First-principles data

[r2SCAN+U] CaCrF₄ in I4/mcm, No. 140: average volume per atom = 13 Å³ per atom
[r2SCAN+rVV10] BaB₂Se₄ in Cc, No. 9: average volume per atom = 24 Å³ per atom